clean (001) surface of silicon with 2×1 periodicity, reaction AsH2C(CH3)3(g) → AsHC(CH3)3* + H* (dissociative adsorption) at the two atoms of one dimer (bare Ge and bare Ge), periodic surface cell, 2.36 nm²; transition-state theory on RPBE//r2SCAN+rVV10 (remark: r2SCAN+rVV10 missed its lab check on barriers); log k (base 10, s⁻¹) referenced to the adsorbed state, T = 400 °C: 7.7; log k (base 10, s⁻¹) referenced to the adsorbed state, T = 600 °C: 8.9; log k (base 10, s⁻¹) referenced to the adsorbed state, T = 800 °C: 9.6; log k (base 10, s⁻¹) referenced to the adsorbed state, T = 1000 °C: 10.1
Si(001)-(2×1) with all other surface sites capped by H, reaction Si2H6(g) → Si2H5* + H* (dissociative adsorption) at the two atoms of one dimer (bare Si and bare Si), periodic surface cell, 2.36 nm²; transition-state theory on r2SCAN+rVV10 (remark: this method missed its lab check on barriers); log k (base 10, s⁻¹) referenced to the adsorbed state, T = 800 °C: 11.7; log k (base 10, s⁻¹) referenced to the adsorbed state, T = 1000 °C: 11.7
hydroxylated monoclinic HfO2(001), with 7.6 bridging OH per nm², reaction O-H* + AlMe2Cl → O-AlMeCl* + CH4 (first ligand exchange), 1.06 nm² cell; transition-state theory on rev-vdW-DF2//r2SCAN+rVV10 (remark: r2SCAN+rVV10 missed its lab check on barriers); log k (base 10, s⁻¹) referenced to the adsorbed state, T = 100 °C: 8.7; log k (base 10, s⁻¹) referenced to the adsorbed state, T = 200 °C: 9.6; log k (base 10, s⁻¹) referenced to the adsorbed state, T = 300 °C: 10.1; log k (base 10, s⁻¹) referenced to the adsorbed state, T = 400 °C: 10.5
low-cristobalite SiO2(101) with 4.9 single silanol groups per square nanometre, reaction O-Mo(NMe2)3* → O-Mo(NMe2)(NMeCH2)* + HNMe2 (hydrogen transfer between ligands; following O-H* + Mo(NMe2)4 → O-Mo(NMe2)3* + HNMe2; the grafted Mo is bonded to one O of the surface), periodic surface cell, 1.63 nm²; transition-state theory on ωB97M-V//r2SCAN+rVV10 (remark: not checked against measurements; a spin crossing wasn't calculated); log10[k(100 °C)/s⁻¹]: -6.3; log10[k(200 °C)/s⁻¹]: -2.4; log10[k(300 °C)/s⁻¹]: 0.2; log10[k(400 °C)/s⁻¹]: 2.0
hydroxylated bixbyite In2O3(111), with 3.4 bridging OH per nm², reaction O-H* + GaEt3 → O-GaEt2* + C2H6 (first ligand exchange), 1.78 nm² cell; transition-state theory on r2SCAN+rVV10 (remark: this method missed its lab check on barriers); log k (base 10, s⁻¹) referenced to the adsorbed state, T = 100 °C: 0.8; log k (base 10, s⁻¹) referenced to the adsorbed state, T = 200 °C: 3.3; log k (base 10, s⁻¹) referenced to the adsorbed state, T = 300 °C: 4.9; log k (base 10, s⁻¹) referenced to the adsorbed state, T = 400 °C: 6.0
Nb(110) with a terrace Cl density of 0.8 per nm², etch step *Nb + *Cl → NbCl(g) (the Nb is an adatom, and takes Cl from the terrace), 1.23 nm^2 surface supercell; transition-state theory on RPBE//r2SCAN+rVV10 (remark: not checked against measurements; its electronic state is in doubt; the products lie above the transition state; the saddle may be that of another motion); lg(k/s⁻¹) for passage over the barrier at 25 °C: 6.5; lg(k/s⁻¹) for passage over the barrier at 250 °C: 9.1; lg(k/s⁻¹) for passage over the barrier at 600 °C: 10.5
β-Si3N4(0001) (NH2: 6.0 nm⁻², NH: 6.0 nm⁻²), etch step (*N)2(*NH)Si(OCH3) + HF(g) + H2O(g) → (*N)2(*NH)SiF + CH3OH(g) + H2O(g) (HF replacing OCH3, with H2O as the proton's relay), supercell cross-section 1.50 nm²; transition-state theory on rev-vdW-DF2//r2SCAN+rVV10 (remark: r2SCAN+rVV10 missed its lab check on barriers; a lower path may exist); decadic logarithm of the barrier-crossing rate constant in s⁻¹ from the adsorbed state at 25 °C: -16.9; decadic logarithm of the barrier-crossing rate constant in s⁻¹ from the adsorbed state at 250 °C: -4.6; decadic logarithm of the barrier-crossing rate constant in s⁻¹ from the adsorbed state at 600 °C: 1.9
clean (110) InP, reaction PH2C(CH3)3(g) → PHC(CH3)3* + H* (dissociative adsorption; PHC(CH3)3 goes to the In atom and H to the P atom) at two bonded surface atoms (bare In and bare P), slab area 1.47 nm² per cell; transition-state theory on HSE06-D3(BJ)//r2SCAN+rVV10 (remark: r2SCAN+rVV10 missed its lab check on barriers); decadic logarithm of the unimolecular rate constant (s⁻¹) for reaction of the adsorbed complex at 400 °C: 3.2; decadic logarithm of the unimolecular rate constant (s⁻¹) for reaction of the adsorbed complex at 550 °C: 5.0; decadic logarithm of the unimolecular rate constant (s⁻¹) for reaction of the adsorbed complex at 700 °C: 6.2
clean Si(001)-2×1 with +1.5% in-plane biaxial strain, reaction C (adatom) + Si (top layer) → C (top layer) + Si (adatom) (an adatom's exchange into the top layer), periodic surface cell, 2.44 nm²; transition-state theory on r2SCAN+rVV10 (remark: not checked against measurements; a bare dimer is flat rather than buckled in some state; on this stretched face a flat dimer may be lower); log10 of the rate constant in s⁻¹ from the start of the path at 400 °C: 5.6; log10 of the rate constant in s⁻¹ from the start of the path at 600 °C: 7.3; log10 of the rate constant in s⁻¹ from the start of the path at 800 °C: 8.4; log10 of the rate constant in s⁻¹ from the start of the path at 1000 °C: 9.2
amorphous Si2N2O with 1.7 NH2, 3.4 OH and 3.4 NH per nm², etch step (*NH)2(*O)SiF + HF(g) + H2O(g) → (*NH)(*O)SiF2 + *NH2 + H2O(g) (HF breaking the Si-N back bond, with H2O as the proton's relay), at the Si that starts bonded to F at 1.59, O at 1.64, N at 1.69 and N at 1.71 Å, whose 1.71 Å bond breaks, 1.18 nm² cell; transition-state theory on r2SCAN+rVV10 (remark: this method missed its lab check on barriers; its edge-sharing tetrahedra may be unusually reactive; one patch of a glass that a learned potential made; one site of one small amorphous model; the surface is metastable, as it has a lower form); decadic logarithm of the barrier-crossing rate constant in s⁻¹ from the adsorbed state at 25 °C: -0.9; decadic logarithm of the barrier-crossing rate constant in s⁻¹ from the adsorbed state at 250 °C: 4.3; decadic logarithm of the barrier-crossing rate constant in s⁻¹ from the adsorbed state at 600 °C: 7.0
hydroxylated rutile SnO2(110) with terminal OH at 4.7 nm⁻² and bridging OH at 4.7 nm⁻², reaction O-H* + GaEt3 → O-GaEt2* + C2H6 (first ligand exchange), periodic surface cell, 1.29 nm²; transition-state theory on rev-vdW-DF2//r2SCAN+rVV10 (remark: r2SCAN+rVV10 missed its lab check on barriers; other bonds change too; sensitive to the slab's thickness); log k (base 10, s⁻¹) referenced to the adsorbed state, T = 100 °C: 7.4; log k (base 10, s⁻¹) referenced to the adsorbed state, T = 200 °C: 8.5; log k (base 10, s⁻¹) referenced to the adsorbed state, T = 300 °C: 9.3; log k (base 10, s⁻¹) referenced to the adsorbed state, T = 400 °C: 9.8
bare wurtzite ZnO(10-10), ligand transfer O* + COCl2 → O-COCl* + Cl*, which hands Cl to a top Zn atom (originally bonded to 3 O), 1.34 nm² cell; transition-state theory on rev-vdW-DF2//r2SCAN+rVV10 (remark: not checked against measurements); common logarithm of the elementary-step rate constant in s⁻¹ at 150 °C, referenced to the adsorbed state: 11.5; common logarithm of the elementary-step rate constant in s⁻¹ at 250 °C, referenced to the adsorbed state: 11.6; common logarithm of the elementary-step rate constant in s⁻¹ at 350 °C, referenced to the adsorbed state: 11.7
Ru(0001) with a terrace Cl density of 4.0 per nm², etch step *RuO + *Cl → RuOCl(g) (the Ru is an adatom, and takes Cl from the terrace), 1.01 nm^2 surface supercell; transition-state theory on RPBE//r2SCAN+rVV10 (remark: not checked against measurements; a higher saddle may lie on the way; the products lie above the transition state); lg(k/s⁻¹) for passage over the barrier at 25 °C: 5.8; lg(k/s⁻¹) for passage over the barrier at 250 °C: 8.8; lg(k/s⁻¹) for passage over the barrier at 600 °C: 10.3
clean iridium (111) surface, reaction WCl5 → WCl4* + Cl* (dissociative adsorption), periodic surface cell, 1.02 nm²; transition-state theory on r2SCAN+rVV10 (remark: this method missed its lab check on barriers); log k (base 10, s⁻¹) referenced to the adsorbed state, T = 100 °C: 10.3; log k (base 10, s⁻¹) referenced to the adsorbed state, T = 200 °C: 10.8; log k (base 10, s⁻¹) referenced to the adsorbed state, T = 300 °C: 11.2; log k (base 10, s⁻¹) referenced to the adsorbed state, T = 400 °C: 11.4
bare TiN(100) surface, reaction Si2H6 → SiH3* + SiH3* (dissociative adsorption), periodic surface cell, 1.16 nm²; transition-state theory on r2SCAN+rVV10 (remark: this method missed its lab check on barriers); log k (base 10, s⁻¹) referenced to the adsorbed state, T = 100 °C: 8.6; log k (base 10, s⁻¹) referenced to the adsorbed state, T = 200 °C: 9.4; log k (base 10, s⁻¹) referenced to the adsorbed state, T = 300 °C: 10.0; log k (base 10, s⁻¹) referenced to the adsorbed state, T = 400 °C: 10.4
clean InAs(110), reaction Al (adatom) + In (top layer) → Al (top layer) + In (adatom) (an adatom's exchange into the top layer), 1.57 nm² cell; transition-state theory on r2SCAN+rVV10 (remark: not checked against measurements; its electronic state is in doubt); log10[k(400 °C)/s⁻¹]: 8.0; log10[k(550 °C)/s⁻¹]: 8.9; log10[k(700 °C)/s⁻¹]: 9.5
H-covered GaN(000-1), reaction H* + H* → H2(g) (recombinative desorption) at two neighbouring top atoms (N-H and N-H), H on three top atoms in four, 1.05 nm² cell; transition-state theory on r2SCAN+rVV10 (remark: this method missed its lab check on barriers; a lower path may exist; a spin crossing wasn't calculated; an unconfirmed saddle); log10[k(700 °C)/s⁻¹]: -11.6; log10[k(900 °C)/s⁻¹]: -7.0; log10[k(1100 °C)/s⁻¹]: -3.8